When an O atom (bonded to 3 In and 1 Zn; 3.42 Å from the defect) at an O vacancy (charge 0; the missing O was bonded to 4 In; nearest metals In at 1.4 Å, In at 2.0 Å, In at 2.4 Å, In at 2.8 Å and Zn at 3.7 Å) in a-InZnO (In:Zn = 2:1) is calculated with LAK on r2SCAN geometries (remark: such values missed their lab check; a learned potential made the glass), the C_Q (e²qQ/h) of ¹⁷O is -2.16 MHz.

We ran DFT (r2SCAN) on an O atom (bonded to 2 Ga and 1 Zn; 2.53 Å from the defect) at an O vacancy with one H 2.4 Å away (charge -1; as H on metal; the missing O was bonded to 1 Ga and 2 Zn; the metals nearest to the vacant site are Ga at 1.4 Å, Zn at 1.6 Å, Zn at 1.7 Å, Ga at 3.3 Å and Ga at 3.4 Å) in a-GaZnO (Ga:Zn = 1:1) (remark: such values missed their lab check; a learned potential made the glass; metals trap two of the electrons) and found that its C_Q (e²qQ/h) of ¹⁷O is 3.39 MHz and its EFG tensor asymmetry is 0.11.

We ran HSE06 on r2SCAN geometries on an O atom (bonded to 2 Ga and 1 Zn; 1.56 Å from the defect) at an O vacancy (charge +2; the missing O was bonded to 1 Ga and 3 Zn; nearest metals Zn at 2.0 Å, Zn at 2.4 Å, Zn at 2.6 Å, Ga at 2.6 Å and Zn at 3.0 Å) in a-GaZnO (Ga:Zn = 1:5) (remark: such values missed their lab check; a learned potential made the glass) and found that its C_Q (e²qQ/h) of ¹⁷O is 4.97 MHz.

We ran HSE06 on r2SCAN geometries on an O atom (bonded to 3 Ga; 3.71 Å from the defect) at interstitial H (charge +1; as a hydroxyl; nearest metals Ga at 2.4 Å, Zn at 2.5 Å, Ga at 2.5 Å, Ga at 2.6 Å and Zn at 3.3 Å) in amorphous Ga-Zn oxide (Ga:Zn = 2:1) (remark: such values missed their lab check; a learned potential made the glass) and found that its C_Q (e²qQ/h) of ¹⁷O is 5.95 MHz.

We ran HSE06 on r2SCAN geometries on an O atom (neighbours Ga at 1.85 Å (which has 4 O), Zn at 1.86 Å (4 O), In at 2.06 Å (5 O); 2.32 Å from the defect) at an O vacancy (charge +2; the missing O was bonded to 1 In, 2 Ga and 1 Zn; nearest metals In at 2.3 Å, Zn at 2.4 Å, Ga at 2.6 Å, Ga at 2.7 Å and Ga at 3.1 Å) in In-Ga-Zn oxide (amorphous, 3:2:1 metal atomic ratio) (remark: such values missed their lab check; a learned potential made the glass) and found that its C_Q (e²qQ/h) of ¹⁷O is 5.19 MHz and its EFG tensor asymmetry is 0.34.

When an O atom (bonded to 1 In and 3 Zn; 3.18 Å from the defect) at an O vacancy (charge 0; the missing O was bonded to 2 In and 1 Zn; nearest metals Zn at 1.7 Å, In at 2.1 Å, In at 2.5 Å, Zn at 2.7 Å and In at 3.0 Å) in a-InZnO (In:Zn = 5:1) is calculated with DFT (r2SCAN) (remark: such values missed their lab check; a learned potential made the glass; it may ionize in a larger cell), the C_Q (e²qQ/h) of ¹⁷O is 1.15 MHz and the EFG tensor asymmetry is 0.84.

When an O atom (bonded to 1 In and 2 Ga; 2.48 Å from the defect) at an O vacancy (charge +2; the missing O was bonded to 2 In, 1 Ga and 1 Zn; nearest metals In at 2.0 Å, Zn at 2.0 Å, In at 2.4 Å, Ga at 2.6 Å and Ga at 3.6 Å) in In-Ga-Zn oxide (amorphous, 2:3:1 metal atomic ratio) is calculated with DFT (r2SCAN) (remark: such values missed their lab check; a learned potential made the glass), the C_Q (e²qQ/h) of ¹⁷O is 5.47 MHz and the EFG tensor asymmetry is 0.42.

We ran LAK on r2SCAN geometries on an O atom (bonded to 4 In at 2.08 to 2.55 Å) in a-InGaO (In:Ga = 1:5) (defect-free, melt-quenched sample 3) (remark: such values missed their lab check; a learned potential made the glass; the sign means little, as η is near 1) and found that its C_Q (e²qQ/h) of ¹⁷O is -3.72 MHz.

We ran LAK on r2SCAN geometries on an O atom (bonded to 1 In and 2 Ga; 3.34 Å from the defect) at an O vacancy holding two H (charge +2; as one H on metal and a hydroxyl; the missing O was bonded to 1 In and 2 Ga; nearest metals Ga at 1.9 Å, In at 2.2 Å, Ga at 2.5 Å, Ga at 2.8 Å and Ga at 3.6 Å) in a-InGaO (In:Ga = 1:2) (remark: such values missed their lab check; a learned potential made the glass; the sign means little, as η is near 1) and found that its C_Q (e²qQ/h) of ¹⁷O is 4.94 MHz.

We ran LAK on r2SCAN geometries on an O atom (bonded to 4 In at 2.17 to 2.29 Å) in a-InGaO (In:Ga = 2:1) (defect-free, melt-quenched sample 7) (remark: such values missed their lab check; a learned potential made the glass) and found that its C_Q (e²qQ/h) of ¹⁷O is -2.03 MHz.

We ran r2SCAN with semicore states on an O atom (bonded to 3 Ga at 1.85 to 2.01 Å) in amorphous Ga2O3 (defect-free, quenched sample 8) (remark: such values missed their lab check; a learned potential made the glass) and found that its C_Q (e²qQ/h) of ¹⁷O is 5.68 MHz.

We ran DFT (r2SCAN) on an O atom (bonded to 3 In and 1 Zn; 3.55 Å from the defect) at an O vacancy (charge 0; the missing O was bonded to 1 In and 3 Zn; nearest metals Zn at 1.7 Å, In at 1.8 Å, Zn at 2.1 Å, Zn at 2.2 Å and Zn at 3.2 Å) in a-InZnO (In:Zn = 1:5) (remark: such values missed their lab check; a learned potential made the glass; includes a lasting rearrangement of the glass) and found that its C_Q (e²qQ/h) of ¹⁷O is 1.97 MHz and its EFG tensor asymmetry is 0.76.

When an O atom (bonded to 2 In and 2 Zn; 2.86 Å from the defect) at an O vacancy holding two H (charge +2; as one H on metal and a hydroxyl; the missing O was bonded to 4 Zn; nearest metals Zn at 1.9 Å, Zn at 1.9 Å, Zn at 2.0 Å, Zn at 2.0 Å and Ga at 3.6 Å) in In-Ga-Zn oxide (amorphous, 5:1:6 metal atomic ratio) is calculated with DFT (r2SCAN) (remark: such values missed their lab check; a learned potential made the glass; the sign means little, as η is near 1), the C_Q (e²qQ/h) of ¹⁷O is 4.25 MHz and the EFG tensor asymmetry is 0.99.

We ran LAK on r2SCAN geometries on an O atom (of a hydroxyl; neighbours Ga at 1.99 Å (which has 5 O), Zn at 2.09 Å (5 O); H at 0.974 Å; 0.97 Å from the defect) at interstitial H (charge -1; as a hydroxyl; nearest metals Ga at 2.5 Å, Ga at 2.5 Å, Ga at 2.5 Å, Zn at 2.6 Å and Ga at 3.2 Å) in a-GaZnO (Ga:Zn = 5:1) (remark: such values missed their lab check; a learned potential made the glass; metals trap two of the electrons) and found that its C_Q (e²qQ/h) of ¹⁷O is -6.18 MHz and its EFG tensor asymmetry is 0.66.

When an O atom (bonded to 2 In and 2 Zn at 2.00 to 2.26 Å) in In-Ga-Zn oxide (amorphous, 1:2:1 metal atomic ratio) (defect-free, melt-quenched sample 7) is calculated with r2SCAN with semicore states (remark: such values missed their lab check; a learned potential made the glass), the C_Q (e²qQ/h) of ¹⁷O is -2.48 MHz.

When an O atom (bonded to 2 In and 1 Ga; 2.40 Å from the defect) at interstitial H (charge +1; as a hydroxyl; nearest metals In at 2.5 Å, In at 2.6 Å, Ga at 2.9 Å, In at 3.2 Å and In at 3.5 Å) in InGaZnO$_{4}$ in a low-density amorphous state at 5.53 g/cm³ is calculated with LAK on r2SCAN geometries (remark: such values missed their lab check; a learned potential made the glass), the C_Q (e²qQ/h) of ¹⁷O is 3.82 MHz.

We ran LAK on r2SCAN geometries on an O atom (bonded to 3 In and 1 Ga; 2.75 Å from the defect) at interstitial H (charge +1; as a hydroxyl; nearest metals In at 2.5 Å, In at 2.6 Å, Ga at 2.6 Å, Zn at 2.7 Å and In at 2.7 Å) in amorphous In-Ga-Zn oxide (In:Ga:Zn = 2:1:3) (remark: such values missed their lab check; a learned potential made the glass) and found that its C_Q (e²qQ/h) of ¹⁷O is 1.95 MHz.

We ran HSE06 on r2SCAN geometries on an O atom (bonded to 4 In; 3.14 Å from the defect) at an O vacancy (charge 0; the missing O was bonded to 1 In and 2 Ga; nearest metals In at 1.5 Å, Ga at 1.6 Å, Ga at 2.4 Å, Zn at 2.7 Å and In at 3.4 Å) in In-Ga-Zn oxide (amorphous, 3:1:1 metal atomic ratio) (remark: such values missed their lab check; a learned potential made the glass) and found that its C_Q (e²qQ/h) of ¹⁷O is 1.55 MHz.

When an O atom (bonded to 1 Ga and 2 Zn; 3.29 Å from the defect) at an O vacancy with one H 3.9 Å away (charge -1; as H on metal; the missing O was bonded to 4 Zn; the metals nearest to the vacant site are Zn at 1.6 Å, Zn at 1.8 Å, Zn at 1.9 Å, Zn at 2.1 Å and Zn at 2.9 Å) in a-GaZnO (Ga:Zn = 1:2) is calculated with HSE06 on r2SCAN geometries (remark: such values missed their lab check; a learned potential made the glass; it may ionize in a larger cell; metals trap two of the electrons, and in HSE06 such forms are almost never as stable as charge +1), the C_Q (e²qQ/h) of ¹⁷O is -5.96 MHz.

We ran LAK on r2SCAN geometries on an O atom (bonded to 2 In and 1 Ga; 1.56 Å from the defect) at interstitial H (charge -1; as a hydroxyl; nearest metals Ga at 2.7 Å, Ga at 2.7 Å, In at 2.8 Å, In at 2.8 Å and Ga at 3.2 Å) in a-InGaO (In:Ga = 3:1) (remark: such values missed their lab check; a learned potential made the glass; metals trap two of the electrons, and in HSE06 such forms are almost never as stable as charge +1; includes a lasting rearrangement of the glass) and found that its C_Q (e²qQ/h) of ¹⁷O is 4.46 MHz.